[DFT-HSE06] Al2CaO4 (P21/m), Zr on the Ca site, 1 in 4: length of lattice vector a = 5.545 Å, unit-cell edge length b = 3.747 Å, c = 7.078 Å, average distance from the dopant site to its 7 nearest neighbors = 2.406 Å, lattice volume change on a per-atom basis = -0.414 %